Calculations on a self-standing TiO2(111) film of 4 cationic layers derived from the bulk brookite structure (indexing cell 9.2 Å × 5.4 Å × 5.1 Å, H2O uptake of 4 per 74 Å² per side) with r2SCAN+rVV10 (remark: not checked against measurements) yield a mean bond length of surface oxygen with 2 cation neighbours of 1.84 Å, an average q_Bader of surface O bound to 2 cations of -1.10 e, a mean bond length of surface oxygen with 3 cation neighbours of 1.96 Å, an average q_Bader of surface O bound to 3 cations of -1.18 e, a mean metal–ligand bond length of surface OH species attached to 1 metal centre of 1.93 Å and an average Bader charge of surface OH bonded to 1 cation of -0.61 e.
With r2SCAN+rVV10, we obtain for an unsupported 8-cation-layer (101) slab cleaved from ferroelectric o-Hf0.5Zr0.5O2 (Pca21) (clean slab, biaxial strain of -3%, polar axis along c, alternating Hf/Zr layers) (remark: not checked against measurements; it may have no barrier to the lower form; only metastable) a mean cation–O bond length for 2-coordinate O on the positively polarized surface of 2.02 Å, a mean Bader charge qB of μ_2-O at the surface on the positive side of the polarization of -1.32 e, a mean cation–O bond length for 3-coordinate O on the positively polarized surface of 2.15 Å and a mean Bader charge qB of μ_3-O at the surface on the positive side of the polarization of -1.31 e.